| compound | system | method | remark | result |
|---|---|---|---|---|
| bare (0001)-oriented ruthenium surface | ordered monolayer of the phosphonic acid C11H25O3P (R-PO(OH)2 → RPO3H* + ½ H2, R = undecyl) | r²SCAN+rVV10 on rev-vdW-DF2 geometries | this kind of calculation missed its lab check | packing density with the lowest energy per molecule (out of 3.17, 3.97 and 4.54) 4.54 molecules/nm² |
| bare (0001)-oriented cobalt surface | ordered monolayer of the thiol C4H10S (R-SH → RS* + ½ H2, R = butyl) | optB88-vdW on rev-vdW-DF2 geometries | this kind of calculation missed its lab check | packing density with the lowest energy per molecule (out of 3.81, 4.76 and 5.44) 5.44 molecules/nm² |
| clean monoclinic HfO2(-111) | ordered monolayer of the thiol C6H6S (R-SH → RS* + H*, R = phenyl, H* on a surface anion) | BEEF-vdW on rev-vdW-DF2 geometries | this kind of calculation missed its lab check; at one density or more, protons moved, so the layer isn't quite the equation's product | packing density with the lowest energy per molecule (out of 2.29 and 4.58) 2.29 molecules/nm² |
| bare W(110) | ordered monolayer of the carboxylic acid C12H24O2 (R-COOH → RCOO* + ½ H2, R = undecyl) | BEEF-vdW on rev-vdW-DF2 geometries | this kind of calculation missed its lab check; at one density or more, a carboxylate has bent over, and binds through its carbon too | packing density with the lowest energy per molecule (out of 3.54, 4.04 and 4.72) 4.72 molecules/nm² |
| bare Au(111) | ordered monolayer of the carboxylic acid C13H26O2 (R-COOH → RCOO* + ½ H2, R = dodecyl) | rev-vdW-DF2 | this kind of calculation missed its lab check; without the herringbone reconstruction | packing density with the lowest energy per molecule (out of 3.92, 4.58 and 5.49) 5.49 molecules/nm² |
| bare Cu2O(111) | ordered monolayer of the thiol C10H5F17S (R-SH → RS* + H*, R = 1H,1H,2H,2H-perfluorodecyl, H* on a surface anion) | optB88-vdW on rev-vdW-DF2 geometries | this kind of calculation missed its lab check; a non-stoichiometric surface may be more stable; at one density or more, includes a rearrangement of the surface | packing density with the lowest energy per molecule (out of 1.61, 2.15 and 3.23) 2.15 molecules/nm² |
| bare anatase TiO2(101) | ordered monolayer of the thiol C10H5F17S (R-SH → RS* + H*, R = 1H,1H,2H,2H-perfluorodecyl, H* on a surface anion) | BEEF-vdW on rev-vdW-DF2 geometries | this kind of calculation missed its lab check; at one density or more, protons moved, so the layer isn't quite the equation's product | packing density with the lowest energy per molecule (out of 2.07, 2.58 and 3.45) 2.58 molecules/nm² |
| clean alpha-Al2O3 (0001) | ordered monolayer of the sulfonic acid C4H10O3S (R-SO3H → RSO3* + H*, R = butyl, H* on a surface anion) | BEEF-vdW on rev-vdW-DF2 geometries | this kind of calculation missed its lab check | packing density with the lowest energy per molecule (out of 2.56, 3.41 and 5.11) 3.41 molecules/nm² |